LAK on r²SCAN geometries predicts that an In atom (bonded to 6 O; 3.40 Å from the defect) at an O vacancy holding two H (charge +2; as one H on metal and a hydroxyl; the missing O was bonded to 2 In and 1 Ga; nearest metals Ga at 1.9 Å, In at 2.2 Å, In at 2.2 Å, In at 3.4 Å and In at 3.7 Å) in amorphous indium gallium oxide with an atomic In:Ga ratio of 2:1 (remark: such values missed their lab check, which had only other elements; a learned potential made the glass; the sign means little, as η is near 1) has a ¹¹⁵In NQCC (C_Q) of 308 MHz. r²SCAN with semicore states predicts that an In atom (bonded to 5 O at 2.07 to 2.23 Å) in amorphous indium zinc oxide with an atomic In:Zn ratio of 5:1 (defect-free, melt-quenched sample 5) (remark: such values missed their lab check, which had only other elements; a learned potential made the glass) has a ¹¹⁵In NQCC (C_Q) of -166 MHz.